Computed values

formula	symmetry	case	theory	result
ordered Si₃.₅Ge₀.₅C₃	Cm, No. 8	under 2 GPa	PET-OMAD-S (machine-learned potential)	atomic volume 11.7 Å^3/atom
YLaSi2O7	C2	-	DFT-PBEsol	min. optical phonon freq. at Γ (imag. as negative) 67.03 cm⁻¹
CoPt₃Ni₂	C2/m, No. 12	(001) in-plane biaxial strain of -0.75%	DFT-PBEsol	d_max from Pt to its first coordination shell 2.681 Å; ε_zz (z normal to the (001) plane) 0.712 %
ordered Sn₀.₇₅Si₀.₂₅O₂	C2/m, No. 12	-	HSE06@PBE	calculated band gap 3.14 eV